DFT results

gas-phase dissociative electron attachment e⁻ + SiMeBr3 → SiBr3⁻ + CH3 / CCSD(T)//ωB97X-D3(BJ) (remark: not checked against measurements) / 0 K thermochemical limit for the reaction 0.73 eV
the gas-phase dissociative ionization e⁻ + WH2Cl3 → WH2Cl2⁺ + Cl + 2 e⁻ / CCSD(T)//ωB97X-D3(BJ) (remark: not checked against measurements; a structure keeps a stray imaginary mode) / 0 K thermochemical limit for the reaction 11.71 eV